crystal & symmetry & case & theory & remark & result \\
\hline
clean (010) surface of orthorhombic NiSi (Pnma, b < a and b < c) & - & reaction Ru(tmm)(CO)3 → Ru(tmm)(CO)2* + CO* (Ru(tmm)(CO)3 = tricarbonyl(trimethylenemethane)ruthenium) at a full inhibitor layer of aniline (bound by aniline → C6H6N* + H*; 2.7 per nm²), 1.13 nm² cell, gas at 10 Pa & transition-state theory on optB88-vdW//r2SCAN+rVV10 & not checked against measurements; from a constrained structure, not a true saddle; the slab has a lower form; with estimated vibrations & Arrhenius activation energy of the reaction from the adsorbed state (250 °C) 1.41 eV; log10 of the rate constant of the reaction from the adsorbed state in s⁻¹ (250 °C) -2.6; log10 of the reverse rate constant in s⁻¹ (250 °C) 11.1; log10 of the forward rate per site in s⁻¹, ignoring the reverse reaction (250 °C) -7.7 \\
amorphous InGaZnO4 (cooled at 3 K/ps) & - & O atom (bonded to 1 In, 1 Ga and 2 Zn; 2.98 Å from the defect) at interstitial H (charge -1; as a hydroxyl; nearest metals Zn at 2.5 Å, Zn at 2.6 Å, Ga at 2.7 Å, Zn at 2.8 Å and Ga at 3.2 Å) & HSE06 on r2SCAN geometries & such values missed their lab check; a learned potential made the glass; metals trap two of the electrons, and in HSE06 such forms are almost never as stable as charge +1; includes a lasting rearrangement of the glass & quadrupole coupling C_Q of ¹⁷O -3.05 MHz \\
a-Si₃N₄ slab terminated by NH₂ (4.3 nm⁻²) and NH (4.3 nm⁻²) & - & MoCl5 adsorbed on a full inhibitor layer of CF3COOH (bound by CF3COOH + NH2* → C2O2F3* + NH3; 3.4 per nm²), less one molecule per cell,, 1.16 nm² cell & transition-state theory on HSE06-D3(BJ)//r2SCAN+rVV10 & not checked against measurements; one patch of a glass that a learned potential made; the slab has a lower form; with estimated vibrations & Arrhenius activation energy of molecular desorption (400 °C) 1.13 eV; log10 of the rate constant of molecular desorption in s⁻¹ (250 °C) 7.1; log10 of the rate constant of molecular desorption in s⁻¹ (400 °C) 9.6; log10 of the rate constant of molecular desorption in s⁻¹ (550 °C) 11.1 \\
homoepitaxial Ru adatom on hcp Ru(101̄1) & - & ideal cut, lowest-energy termination & DFT (PBEsol) & the same calculation in r2SCAN missed its lab check & migration barrier (along [010]) 1.12 eV; activation energy of diffusion, formation plus migration (along [010]) 2.05 eV; migration barrier (across [010]) 1.12 eV; activation energy of diffusion, formation plus migration (across [010]) 2.05 eV \\
(101) face of alpha-cristobalite SiO₂ carrying 4.9 hydroxyls per square nanometre as single silanols & - & surface O atom (bonded to Si, and to Hf of the adsorbate; 0.1 Å above the adsorbate-free surface's top heavy atom) beside the adsorbed product of the step O-Hf(MeCp)2(OMe)* + H2O → O-Hf(MeCp)(OH)(OMe)* + MeCpH (earlier: Hf(MeCp)2Me(OMe) binds at O-H and loses Me as CH4), coverage 0.61 per nm² & HSE06 ΔSCF on r2SCAN+rVV10 geometries & its lab check passed, but had no case like this; the product may have lower forms & core-level O 1s binding energy (from the vacuum level of the adsorbate-free surface, calibrated to one measured line) 536.79 eV; core-level O 1s binding-energy shift (relative to the substrate's own line) -1.16 eV \\
third transition state in the aqueous cleavage of the Si-N bond of Si(NH2)3-N(CH3)2 (a cluster model of SiCN) by acid hydrolysis with H3O⁺ & - & 3 further explicit waters, etchant at 1 mol/L, associative path; at this point: Si-N breaks and H transfer & ωB97M-V/SMD//B3LYP-D4 & - & Si-N Wiberg bond order (bond to the leaving group) 0.07; intrinsic atomic orbital charge on the central Si 1.82 e; intrinsic atomic orbital charge on the leaving N -0.52 e \\
Rh & Fm-3m & Ni on Rh's site at the top of the slip by 1/6[11-2] on (111) & PBEsol on r2SCAN geometries & not checked against measurements; this method finds another magnetic state & segregation energy (on the site nearest the fault plane, negative if bound) -0.093 eV \\
non-crystalline In–Ga–Zn oxide with [In]:[Ga]:[Zn] = 4:2:3 & - & O atom (bonded to 2 In and 1 Ga; 2.82 Å from the defect) at an O vacancy (charge 0; the missing O was bonded to 3 In; nearest metals In at 1.6 Å, In at 2.0 Å, In at 2.2 Å, Ga at 3.0 Å and Zn at 3.2 Å) & LAK on r2SCAN geometries & such values missed their lab check; a learned potential made the glass & quadrupole coupling C_Q of ¹⁷O 5.37 MHz \\